monoclinic HfO₂, nearest-neighbor F_{O}–Mg_{Hf} pair by HSE06 (remark: the host may rearrange around F_O–Mg_Hf(+1); the host may rearrange around Mg_Hf(+2)) -> binding energy (positive if they attract) (Fermi level at the host's own trapped hole's level) -0.01 eV